{"formula": "organosilicate glass (SiCOH) with CH2 as a quarter of its bridges (modelled as Si32C16O48H32)", "case": "one HF molecule, at one cell's lowest site, centred 2.44 Å from the nearest atom of the undisturbed glass, closest contact H to O 1.61 Å", "xc": "r²SCAN+rVV10", "remark": "not checked against measurements; the glass is a bond-switching model", "incorporation energy relative to the isolated gas species (negative if bound) [eV]": -0.65, "change in zero-point energy on dissolution [eV]": 0.07}
{"formula": "Al3 Sc1", "sg": "#221", "case": "substitutional Ta on the Al site", "xc": "optB86b-vdW on r²SCAN geometries", "remark": "not checked against measurements", "solution energy of Ta relative to bulk Ta and bulk Al [eV]": 1.26}
{"formula": "Zn interstitial in a-CaMgSi2O6", "case": "net charge +2, Fermi energy at midgap, cell average over ground-state sites", "xc": "r2SCAN meta-GGA", "remark": "not checked against measurements; a learned potential made the glass", "heat of solution relative to bulk Zn [eV]": 0.10, "solution energy relative to an isolated Zn atom [eV]": -1.38}
{"formula": "TiSi2", "sg": "Fddd", "case": "Mn on Si's site", "xc": "r2SCAN meta-GGA", "remark": "not checked against measurements", "solution energy of Mn relative to bulk Mn and bulk Si [eV]": 1.25}
{"formula": "low-density non-crystalline SiO2", "case": "one Ne atom, deepest energy well in a single cell, centered 3.05 Å from the closest atom of the undisturbed matrix, with a closest contact of 3.06 Å between Ne and O", "xc": "r²SCAN+rVV10", "remark": "not checked against measurements; the glass is a bond-switching model", "incorporation energy relative to the isolated gas species (negative if bound) [eV]": -0.12, "change in zero-point energy on dissolution [eV]": 0.01}
{"formula": "Mo", "sg": "#229", "case": "S at a vacancy trap site, S coordinated by 13 Mo, vacancy formation energy included, S referenced to gas-phase S2", "xc": "r2SCAN meta-GGA", "remark": "not checked against measurements", "energy of solution ΔE_sol (ZPE not included) [eV]": 0.79, "dissolution energy including zero-point vibrational energy [eV]": 0.80}
{"formula": "amorphous Ta2O5", "case": "one H2 molecule, at one cell's lowest site, centred 2.5 Å from the nearest atom of the undisturbed glass, closest contact H to O 2.18 Å", "xc": "r²SCAN+rVV10", "remark": "not checked against measurements; a learned potential made the glass", "incorporation energy relative to the isolated gas species (negative if bound) [eV]": -0.09, "change in zero-point energy on dissolution [eV]": 0.11}
{"formula": "Pd2 Si1", "sg": "#189", "case": "F at an interstitial site, energetically favored site, fluorine surrounded by 1 Si, supplied by HF decomposition giving off H2", "xc": "RPBE on rescaled r²SCAN geometries", "remark": "not checked against measurements", "energy of solution ΔE_sol (ZPE not included) [eV]": 1.83, "energy of dissolution (r2SCAN ZPVE included) [eV]": 1.77}
{"formula": "Al3O3N with an amorphous structure", "case": "one Ar atom, deepest energy well in a single cell, centered 1.54 Å from the closest atom of the undisturbed matrix, with a closest contact of 2.74 Å between Ar and O", "xc": "PBE0-D3(BJ) on r²SCAN+rVV10 geometries", "remark": "not checked against measurements; a learned potential made the glass; bonds of the glass change", "incorporation energy relative to the isolated gas species (negative if bound) [eV]": 1.48}
{"formula": "Sb interstitial in a-SiO2", "case": "net charge +3, Fermi energy at midgap, cell average over ground-state sites", "xc": "r²SCAN+rVV10 on r²SCAN geometries", "remark": "not checked against measurements; a learned potential made the glass", "heat of solution relative to bulk Sb [eV]": 7.15, "solution energy relative to an isolated Sb atom [eV]": 4.36}
{"formula": "a-SiCN:H (39 at.% H, Si36N22C28H54)", "case": "one Kr atom, deepest energy well in a single cell, centered 2.82 Å from the closest atom of the undisturbed matrix, with a closest contact of 2.85 Å between Kr and H", "xc": "PBE0-D3(BJ) on r²SCAN+rVV10 geometries", "remark": "not checked against measurements; the glass is a bond-switching model", "incorporation energy relative to the isolated gas species (negative if bound) [eV]": -0.32}
{"formula": "Al2SiO5 with an amorphous structure", "case": "one triplet O2 molecule, guest in the most stable position of one cell, its centre 2.39 Å from the nearest atom of the empty glass, nearest guest–host pair O–O at 2.55 Å", "xc": "rev-vdW-DF2 on r²SCAN+rVV10 geometries", "remark": "not checked against measurements; a learned potential made the glass; the search can miss sites where the gas takes an electron or reacts", "incorporation energy relative to the isolated gas species (negative if bound) [eV]": 0.53}